Simulation summary

- CoSnF7 (P42/mmc): r²SCAN+U+rVV10 calculated minimum direct energy gap 2.07 eV
- Al2VO4 (Imma): HSE06 calculated band-gap energy 2.48 eV
- MoAgAsS (Pmn21), (010)-oriented surface: r²SCAN+rVV10 surface energy γ 1.09 J m⁻²
- LaMg2TaO6 (P21): r2SCAN V/N 11.8 Å³ per atom
- CoFe3Te4 (P2/m): r2SCAN energy gain ΔE of the spin-spiral (SS) state vs. the lowest collinear state 0.0 meV per magnetic atom, twist rate of the spin spiral 0 ° per nm, angular deviation δθ from collinearity for the nearest twisted spin pair in the magnetic spiral 0.00 °, share of the cost of twisting the spins removed by exchange frustration 25 %
- SrHf2O5 (Fddd): r2SCAN heat of formation -3.69 eV/atom
- AlPO4 (I-4): HSE06 calculated minimum direct energy gap 7.64 eV
- BaSrZr2O6 (I-42m): AFQMC on cohesion (with the RPA's size correction) AFQMC cohesive energy 6.88 eV/atom, ratio of the correlation contribution to the total cohesive energy 33 %
- K9Co7O16 (P2): r²SCAN+U largest atomic magnetic moment 2.89 μB, magnetization 0.14 T, ferromagnetic stabilization energy relative to the lowest competing magnetic order -215.1 meV per magnetic atom
- ZnCO3·5H2O (P-1): r²SCAN+rVV10 heat of formation -1.18 eV/atom
- BaSc2Sn3 (P-3m1): r2SCAN V/N 30.1 Å³ per atom
- ScAg3GaBi3 (P3m1): r²SCAN+rVV10 crystal density 9.17 g/cm³, ΔE vs. competing phases 64 meV per atom, atomization energy per atom 3.22 eV/atom, density of states at the Fermi energy 0.31 per eV per atom
- Y2Ge (Imma): r2SCAN (remark: the magnetic order is undecided) magnetic moment per atom 0.01 μ_B/atom
- CoZn2Si (F-43m): r2SCAN magnetic moment per atom 0.00 μ_B/atom
- Y3AlN4 (Pmc21): r2SCAN calculated minimum direct energy gap 0.61 eV
- Cs4Cu3AuTe14Se2 (P1): r²SCAN+rVV10 magnetic moment per atom 0.00 μ_B/atom